First-principles data

[r²SCAN+rVV10] F1 O6 S1 Tc1 (P2₁/c, No. 14): Vzz(Tc) = 8.79 ×10²¹ V/m², asymmetry parameter η of the Tc EFG tensor = 0.18, magnitude of e²qQ/h at the Tc site = 27.4 MHz, highest nuclear quadrupole resonance frequency of technetium = 4.56 MHz, Vzz(S) = 7.22 ×10²¹ V/m², asymmetry parameter η of the S EFG tensor = 0.06
[r²SCAN+rVV10] C₆H₅Ag₂ClO₅S (P2₁/c, No. 14): Vzz(S) = 1.42 ×10²¹ V/m², asymmetry parameter η of the S EFG tensor = 0.95, magnitude of e²qQ/h at the S site = 2.39 MHz, highest nuclear quadrupole resonance frequency of sulfur = 1.36 MHz, Vzz(Cl) = 33.8 ×10²¹ V/m², asymmetry parameter η of the Cl EFG tensor = 0.11
[r²SCAN] Pd2 Sn1 Te1 (P6̄m2, No. 187): Vzz(Pd) = -5.14 ×10²¹ V/m², asymmetry parameter η of the Pd EFG tensor = 0.00, magnitude of e²qQ/h at the Pd site = 82.0 MHz, highest nuclear quadrupole resonance frequency of palladium = 24.6 MHz, Vzz(Sn) = 12.1 ×10²¹ V/m², asymmetry parameter η of the Sn EFG tensor = 0.00
[r²SCAN+rVV10] PtGeS4 (P2/m): Vzz(Ge) = -3.52 ×10²¹ V/m², asymmetry parameter η of the Ge EFG tensor = 0.59, magnitude of e²qQ/h at the Ge site = 16.7 MHz, highest nuclear quadrupole resonance frequency of germanium = 2.70 MHz